Calculated properties

| crystal | case | method | remark | ⁷¹Ga C_Q [MHz] |
|---|---|---|---|---|
| amorphous form of InGaZnO4 | Ga atom (bonded to 4 O; 3.01 Å from the defect) at an O vacancy (charge +2; the missing O was bonded to 2 In and 2 Zn; nearest metals Zn at 2.2 Å, In at 2.4 Å, In at 2.4 Å, Ga at 3.0 Å and Zn at 3.5 Å) | LAK on r2SCAN geometries | such values missed their lab check; a learned potential made the glass; includes a lasting rearrangement of the glass | -11.4 |